{"compound": "monoclinic PtHf3Se8", "space_group": "C2/m, No. 12", "system": "neutral hafnium vacancy (VHf) (site 1 of 2), 36-atom cell, from the pure elements", "method": "HSE06+D3(BJ)", "remark": "doubtful: it includes the strain energy of another functional's geometry", "defect formation energy [eV]": 7.4}
{"compound": "rhombohedral Al4CdSb4S", "space_group": "R3m, No. 160", "method": "SevenNet-0 (machine-learned potential)", "atomic volume [A^3/atom]": 29}
{"compound": "orthorhombic InCaClBr2(110) slab", "space_group": "Cmcm, No. 63", "system": "12.2 Å film", "method": "HISS", "theoretical electronic band gap [eV]": 4.0}
{"compound": "cubic Sn2Ni", "space_group": "Fm-3m, No. 225", "method": "PBEsol", "atomic volume [A^3/atom]": 20}
{"compound": "MnFe2PtPd2", "space_group": "P-1", "method": "BEEF-vdW", "magnetic moment [Bohr magnetons per atom]": 1.8}
{"compound": "rhombohedral Zr3N2(11-20) slab", "space_group": "R3m, No. 160", "system": "9.6 Å film", "method": "LDA", "electronic density of states near the Fermi level (within about 0.2 eV) [states/eV per atom]": 0.809}
{"compound": "tetragonal PtRu4Sc5", "space_group": "P4/mmm, No. 123", "method": "PBEsol", "B_0 [GPa]": 157}
{"compound": "monoclinic GaIn4PSb4(010) slab", "space_group": "Cm, No. 8", "system": "8.9 Å film", "method": "r2SCAN", "theoretical electronic band gap [eV]": 1.1}
{"compound": "rhombohedral In2Pd4LaMg(11-20) slab", "space_group": "R-3m, No. 166", "system": "9.1 Å film", "method": "HSE06", "electronic density of states near the Fermi level (within about 0.2 eV) [states/eV per atom]": 0.417}
{"compound": "TaVCo", "space_group": "Ima2", "method": "HSEsol", "theoretical electronic band gap [eV]": 0.0}
{"compound": "tetragonal Ni4Ti7La", "space_group": "I-4m2, No. 119", "system": "middle pair", "method": "HSE06", "electronic density of states near the Fermi level (within about 0.4 eV) [states/eV per atom]": 0.897}
{"compound": "hexagonal CuNiCo4", "space_group": "P-6, No. 174", "system": "neutral copper vacancy (VCu), 36-atom cell", "method": "r²SCAN+rVV10", "remark": "doubtful", "M_tot per cell [μB]": 48.97}